DFT results

rhombohedral KCu3O2 (potassium copper oxide) (R-3m); GGA-PBEsol; density: 4.445 g/cm^3; average nearest-neighbour interatomic distance: 1.947 Å; unit-cell parameter a: 6.128 Å
orthorhombic PdAg7 intermetallic (Pmm2); GGA-PBEsol; density: 10.93 g/cm^3; average nearest-neighbour interatomic distance: 2.818 Å; unit-cell parameter a: 2.850 Å; lattice constant b: 4.672 Å; c-axis lattice parameter: 9.828 Å; average Pd-site bond length (12 nearest neighbors): 2.833 Å
c-hafnium dioxide; GGA-PBEsol; density: 11.05 g/cm^3; vs measured: density 10.3 g/cm³ (fluorite, high-temperature phase)
rhombohedral In3ScO6 (indium scandium oxide) (R3); GGA-PBEsol; density: 6.449 g/cm^3; average nearest-neighbour interatomic distance: 2.104 Å; unit-cell parameter a: 5.464 Å; c-axis lattice parameter: 14.50 Å; average Sc-site bond length (6 nearest neighbors): 2.129 Å
hexagonal Sc2YAlO6 (scandium yttrium aluminum oxide) (P-6m2); GGA-PBEsol; density: 4.137 g/cm^3; average nearest-neighbour interatomic distance: 2.012 Å; unit-cell parameter a: 3.453 Å; c-axis lattice parameter: 11.73 Å; average Y-site bond length (5 nearest neighbors): 2.101 Å
cubic scandium monoselenide (F-43m); PBE+D3(BJ); density: 3.855 g/cm^3; average nearest-neighbour interatomic distance: 2.588 Å; unit-cell parameter a: 5.977 Å; shortest Sc–X distance (X any atom): 2.588 Å
KLaZr2O6 (Pmm2); r²SCAN; density: 5.334 g/cm^3; average nearest-neighbour interatomic distance: 2.190 Å; unit-cell parameter a: 4.114 Å; c-axis lattice parameter: 4.147 Å; average Zr-site bond length (6 nearest neighbors): 2.086 Å
hexagonal AsNbSe2Te2 (P-6m2); PBE+D3(BJ); density: 6.811 g/cm^3; average nearest-neighbour interatomic distance: 2.730 Å; unit-cell parameter a: 3.494 Å; c-axis lattice parameter: 13.39 Å; average As-site bond length (12 nearest neighbors): 3.173 Å